## CsYMgTe3 [Cmcm]
r2SCAN+rVV10 results
shear modulus: 14 GPa
Young's modulus: 35 GPa

## KSr3SbO6 [R-3c]
r²SCAN results
shear modulus: 48 GPa
Young's modulus: 123 GPa